the transition state of the gas-phase reaction CH3CH2OH + Si(OCH3)(OSiH3)3 → CH3OH + Si(OSiH3)3(OCH2CH3), singlet path; second reactant: a molecular model of a methoxy group; surface modeled: silica; ωB97X-D3(BJ); r_H–O (breaking bond): 1.12 Å; Mayer bond order for the H-O bond being cleaved: 0.57; r_Si–O (breaking bond): 1.88 Å; Mayer bond order for the Si-O bond being cleaved: 0.75; distance between the H and O atoms of the bond being made: 1.32 Å; Mayer bond order (MBO) of the H–O bond being formed: 0.33
the reactant complex of the gas-phase reaction Hf(CH3O)3Cp + Si(OH)2(OSiH3)2 → Hf(OSi(OH)(OSiH3)2)(CH3O)2Cp + CH3OH, singlet; second reactant: a molecular model of a geminal silanol; surface modeled: silica; ωB97X-D3(BJ); H–O distance (bond formed in the reaction): 1.75 Å; Mayer bond order of the H–O bond formed in the reaction: 0.08
pre-reactive complex of Mo(CO)5 and SiH3OH leading to MoH(OSiH3)(CO)5 in the gas phase, singlet; second reactant: a molecular model of a lone silanol, in its smallest model; surface modeled: silica; ωB97X-D3(BJ); r(H–O) of the scissile bond: 0.96 Å; bond order (Mayer) of the H–O bond broken on going from reactants to products: 0.93; Mo–H distance (bond formed in the reaction): 2.88 Å; Mayer bond order of the Mo–H bond formed in the reaction: 0.02; Mo–O distance (bond formed in the reaction): 2.34 Å; Mayer bond order of the Mo–O bond formed in the reaction: 0.19
gas-phase reaction Ru(C2H5)Cp(CO) + Si(OH)(NH2)3 → RuH(OSi(NH2)3)(C2H5)Cp(CO), second reactant: a molecular model of a silanol on nitride; surface modeled: silicon nitride; ωB97X-D3(BJ) (remark: a species has a lower, rearranged form); H···O distance for the cleaved bond in the product: 2.26 Å; Mayer bond order of the broken H-O bond in the product: 0.00; Ru-H distance in the product (new bond): 1.57 Å; MBO of the newly formed Ru–H bond in the product: 0.75; Ru-O distance in the product (new bond): 2.04 Å; MBO of the newly formed Ru–O bond in the product: 0.62
the gas-phase reaction MoOF4 + B(OH)(OSiH3)2 → Mo(OB(OSiH3)2)(OH)F4, second reactant: a molecular model of boron's hydroxyl; surface modeled: silica; ωB97X-D3(BJ); H···O distance for the cleaved bond in the product: 2.47 Å; Mayer bond order of the broken H-O bond in the product: 0.00; Mo-O distance in the product (new bond): 1.87 Å; MBO of the newly formed Mo–O bond in the product: 0.88; H-O distance in the product (new bond): 0.98 Å; MBO of the newly formed H–O bond in the product: 0.91
the reactant complex of the gas-phase protolysis Co(acac)2 + HCOOH → Co(HCOO)(acac) + Hacac, quartet; Hacac: acetylacetone (enol), acac: acetylacetonate; ωB97X-D3(BJ); H–O distance (bond formed in the reaction): 1.49 Å; Mayer bond order of the H–O bond formed in the reaction: 0.19
product complex of the gas-phase reaction CH3CH2OH + Si(OH)3(Si(OH)3) → SiH(OH)3 + Si(OH)3(OCH2CH3), singlet; second reactant: a molecular model of an oxygen vacancy, which is an Si-Si bond; surface modeled: silica; ωB97X-D3(BJ); r(H–O) of the scissile bond: 4.78 Å; bond order (Mayer) of the H–O bond broken on going from reactants to products: 0.00; bond length d_Si–Si of the cleaving bond: 4.01 Å; MBO of the breaking Si–Si bond: 0.00; H–Si distance (bond formed in the reaction): 1.48 Å; Mayer bond order of the H–Si bond formed in the reaction: 0.96
transition state of the gas-phase protolysis Pt(acac)2 + HI → Pt(acac)I + Hacac, singlet path; Hacac: acetylacetone (enol), acac: acetylacetonate; ωB97X-D3(BJ); distance between the H and O atoms of the bond being made: 1.01 Å; Mayer bond order (MBO) of the H–O bond being formed: 0.78
reactant complex of the gas-phase reaction CH3C(O)OH + SiH(NH2)3 → H2 + Si(NH2)3(OC(O)(CH3)), singlet; second reactant: a molecular model of a hydride on nitride; surface modeled: silicon nitride; ωB97X-D3(BJ); r(H–O) of the scissile bond: 1.01 Å; bond order (Mayer) of the H–O bond broken on going from reactants to products: 0.88; r(Si–H) of the scissile bond: 1.49 Å; bond order (Mayer) of the Si–H bond broken on going from reactants to products: 0.96; interatomic distance for the H-H bond made in the reaction: 3.17 Å; H–H Mayer bond order (bond formed in the reaction): 0.00
reactant complex of the gas-phase reaction Hf(CH3O)(MeCp)2(CH3) + SiH3NHSiH3 → Hf(N(SiH3)2)(MeCp)2(CH3) + CH3OH, singlet; second reactant: a molecular model of an imide bridge; surface modeled: silicon nitride; ωB97X-D3(BJ); H–O distance (bond formed in the reaction): 1.94 Å; Mayer bond order of the H–O bond formed in the reaction: 0.04
transition state of the gas-phase reaction MoOCl4 + C6H5OH → Mo(OC6H5)(OH)Cl4, singlet path; second reactant: a molecular model of a phenolic hydroxyl; surface modeled: an oxidised carbon mask, or a resist; ωB97X-D3(BJ); r_H–O (breaking bond): 1.32 Å; Mayer bond order for the H-O bond being cleaved: 0.30; distance between the Mo and O atoms of the bond being made: 2.10 Å; Mayer bond order (MBO) of the Mo–O bond being formed: 0.63; distance between the H and O atoms of the bond being made: 1.13 Å; Mayer bond order (MBO) of the H–O bond being formed: 0.59
the reactant complex of the gas-phase reaction Al(CH3CH(CH3)O)(CH3)2 + SiH3OH → Al(OSiH3)(CH3)2 + CH3CH(CH3)OH, singlet; second reactant: a molecular model of a lone silanol, in its smallest model; surface modeled: silica; ωB97X-D3(BJ); H–O distance (bond formed in the reaction): 1.97 Å; Mayer bond order of the H–O bond formed in the reaction: 0.06
transition structure for gas-phase silyl-group transfer between Nb(CH3O)5 and SiH4 to form Nb(CH3O)4(SiH3) and CH3OH, singlet reaction channel; ωB97X-D3(BJ); distance between the H and O atoms of the bond being made: 1.22 Å; Mayer bond order (MBO) of the H–O bond being formed: 0.41
the transition state of the gas-phase reaction CoCp(CO) + Si(OH)(NH2)3 → CoH(OSi(NH2)3)Cp(CO), triplet path; second reactant: a molecular model of a silanol on nitride; surface modeled: silicon nitride; ωB97X-D3(BJ); r_H–O (breaking bond): 1.76 Å; Mayer bond order for the H-O bond being cleaved: 0.08; distance between the Co and H atoms of the bond being made: 1.45 Å; Mayer bond order (MBO) of the Co–H bond being formed: 0.71; distance between the Co and O atoms of the bond being made: 2.10 Å; Mayer bond order (MBO) of the Co–O bond being formed: 0.50
gas-phase encounter complex of CH3CH2OH and Si(NH2)(OSiH3)3 leading to NH3 and Si(OSiH3)3(OCH2CH3), singlet; second reactant: a molecular model of an amino group on oxide; surface modeled: silicon oxynitride; ωB97X-D3(BJ); r(H–O) of the scissile bond: 0.97 Å; bond order (Mayer) of the H–O bond broken on going from reactants to products: 0.92; r(Si–N) of the scissile bond: 1.73 Å; bond order (Mayer) of the Si–N bond broken on going from reactants to products: 1.21; H–N distance (bond formed in the reaction): 2.02 Å; Mayer bond order of the H–N bond formed in the reaction: 0.05
reactant complex of the gas-phase protolysis Pt(acac)2 + HCOOH → Pt(HCOO)(acac) + Hacac, singlet; Hacac: acetylacetone (enol), acac: acetylacetonate; ωB97X-D3(BJ); H–O distance (bond formed in the reaction): 1.85 Å; Mayer bond order of the H–O bond formed in the reaction: 0.04
the transition state of the gas-phase reaction CoCp(CO) + C6H5OH → CoH(OC6H5)Cp(CO), singlet path; second reactant: a molecular model of a phenolic hydroxyl; surface modeled: an oxidised carbon mask, or a resist; ωB97X-D3(BJ); r_H–O (breaking bond): 1.39 Å; Mayer bond order for the H-O bond being cleaved: 0.27; distance between the Co and H atoms of the bond being made: 1.48 Å; Mayer bond order (MBO) of the Co–H bond being formed: 0.60; distance between the Co and O atoms of the bond being made: 1.93 Å; Mayer bond order (MBO) of the Co–O bond being formed: 0.57
gas-phase reaction Ru(C6H6) + Si(OH)(NH2)3 → RuH(OSi(NH2)3)(C6H6), second reactant: a molecular model of a silanol on nitride; surface modeled: silicon nitride; ωB97X-D3(BJ); internuclear distance of the reacting H–O bond in the second reactant: 0.96 Å; Mayer bond order in reactant 2 of the H–O bond involved in the reaction: 0.94
prereaction complex for the addition WO2Cl2(g) + CH3OH(g) → WO(CH3O)(OH)Cl2(g), S = 0; ωB97X-D3(BJ); r(H–O) of the scissile bond: 0.97 Å; bond order (Mayer) of the H–O bond broken on going from reactants to products: 0.94; W–O distance (bond formed in the reaction): 2.25 Å; Mayer bond order of the W–O bond formed in the reaction: 0.34; H–O distance (bond formed in the reaction): 3.13 Å; Mayer bond order of the H–O bond formed in the reaction: 0.00
product complex of the gas-phase reaction Al(CH3CH(CH3)O)(CH3)2 + Si(OH)(CH3)(OSiH3)2 → Al(OSi(CH3)(OSiH3)2)(CH3)2 + CH3CH(CH3)OH, singlet; second reactant: a molecular model of a silanol beside a methyl; surface modeled: a low-k organosilicate; ωB97X-D3(BJ); H–O distance (bond formed in the reaction): 0.99 Å; Mayer bond order of the H–O bond formed in the reaction: 0.88
gas-phase reaction Mo(CO)5 + C6H5OH → MoH(OC6H5)(CO)5, second reactant: a molecular model of a phenolic hydroxyl; surface modeled: an oxidised carbon mask, or a resist; ωB97X-D3(BJ) (remark: the product's new H bridges the metal and a ligand's carbon); H···O distance for the cleaved bond in the product: 2.63 Å; Mayer bond order of the broken H-O bond in the product: 0.00
Ir (Fm-3m), H-O pair (interstitial H and O off-centre on a vacant Ir site), 108-site supercell; DFT-r2SCAN; H–O separation in the most stable configuration found: 2.38 Å
the reactant complex of the gas-phase reaction CH3CH2OH + Si(OCH3)(OSiH3)3 → CH3OH + Si(OSiH3)3(OCH2CH3), singlet; second reactant: a molecular model of a methoxy group; surface modeled: silica; ωB97X-D3(BJ); r(H–O) of the scissile bond: 0.97 Å; bond order (Mayer) of the H–O bond broken on going from reactants to products: 0.94; r(Si–O) of the scissile bond: 1.64 Å; bond order (Mayer) of the Si–O bond broken on going from reactants to products: 1.15; H–O distance (bond formed in the reaction): 2.03 Å; Mayer bond order of the H–O bond formed in the reaction: 0.04
gas-phase encounter complex of Si(CH3)3(OCH3) and HOSiH2OSiH2OH leading to Si(CH3)3(OSiH2OSiH2OH) and CH3OH, singlet; second reactant: a molecular model of a pair of neighbouring silanols; surface modeled: silica; ωB97X-D3(BJ); H–O distance (bond formed in the reaction): 1.89 Å; Mayer bond order of the H–O bond formed in the reaction: 0.05
the transition state of the gas-phase reaction Ru(chd)(CO)2 + B(OH)(OSiH3)2 → RuH(OB(OSiH3)2)(chd)(CO)2, singlet path; second reactant: a molecular model of boron's hydroxyl; surface modeled: silica; chd: 1,3-cyclohexadiene; ωB97X-D3(BJ); r_H–O (breaking bond): 1.45 Å; Mayer bond order for the H-O bond being cleaved: 0.22; distance between the Ru and H atoms of the bond being made: 1.61 Å; Mayer bond order (MBO) of the Ru–H bond being formed: 0.60; distance between the Ru and O atoms of the bond being made: 2.18 Å; Mayer bond order (MBO) of the Ru–O bond being formed: 0.34
the gas-phase reaction CoCp(CO) + SiF(OH)(OSiH3)2 → CoH(OSiF(OSiH3)2)Cp(CO), second reactant: a molecular model of a silanol beside a fluoride; surface modeled: silica; ωB97X-D3(BJ) (remark: a species has a lower, rearranged form); H···O distance for the cleaved bond in the product: 2.36 Å; Mayer bond order of the broken H-O bond in the product: 0.00; Co-H distance in the product (new bond): 1.44 Å; MBO of the newly formed Co–H bond in the product: 0.82; Co-O distance in the product (new bond): 1.88 Å; MBO of the newly formed Co–O bond in the product: 0.71
aluminium (Al) (#225), H-O interstitial pair, supercell size: 108 sites; DFT-r2SCAN; H–O separation in the most stable configuration found: 2.22 Å
gas-phase reaction H2O + Si(O)(OSiH3)2 → Si(OH)2(OSiH3)2, second reactant: a molecular model of a silanone, which is an Si=O; surface modeled: silica; ωB97X-D3(BJ); length of the first reactant's hydrogen–oxygen bond undergoing reaction: 0.96 Å; Mayer's bond order for the reacting hydrogen-oxygen bond in the first-listed reactant: 1.00
gas-phase reaction Ru(C2H5)Cp(CO) + SiH3OH → RuH(OSiH3)(C2H5)Cp(CO), second reactant: a molecular model of a lone silanol, in its smallest model; surface modeled: silica; ωB97X-D3(BJ) (remark: a species has a lower, rearranged form); H···O distance for the cleaved bond in the product: 2.31 Å; Mayer bond order of the broken H-O bond in the product: 0.00; Ru-H distance in the product (new bond): 1.58 Å; MBO of the newly formed Ru–H bond in the product: 0.76; Ru-O distance in the product (new bond): 2.05 Å; MBO of the newly formed Ru–O bond in the product: 0.63
protonolysis reaction RhCl3(g) + HCOOH(g) → Rh(HCOO)Cl2(g) + HCl(g); ωB97X-D3(BJ); internuclear distance of the reacting H–O bond in the second reactant: 0.97 Å; Mayer bond order in reactant 2 of the H–O bond involved in the reaction: 0.95
reactant complex of the gas-phase reaction CH3C(O)OH + SiH(OSiH3)3 → H2 + Si(OSiH3)3(OC(O)(CH3)), singlet; second reactant: a molecular model of a hydride; surface modeled: silica; ωB97X-D3(BJ); r(H–O) of the scissile bond: 0.98 Å; bond order (Mayer) of the H–O bond broken on going from reactants to products: 0.94; r(Si–H) of the scissile bond: 1.46 Å; bond order (Mayer) of the Si–H bond broken on going from reactants to products: 0.99; interatomic distance for the H-H bond made in the reaction: 3.28 Å; H–H Mayer bond order (bond formed in the reaction): 0.00
the gas-phase reaction H2O + SiF(OSiH3)3 → HF + Si(OH)(OSiH3)3, second reactant: a molecular model of a fluoride; surface modeled: silica; ωB97X-D3(BJ); length of the first reactant's hydrogen–oxygen bond undergoing reaction: 0.96 Å; Mayer's bond order for the reacting hydrogen-oxygen bond in the first-listed reactant: 1.00; internuclear distance of the reacting Si–F bond in the second reactant: 1.58 Å; Mayer bond order in reactant 2 of the Si–F bond involved in the reaction: 1.22; net atomic charge of the reacting Si in reactant 2 by Hirshfeld partitioning: 0.63 e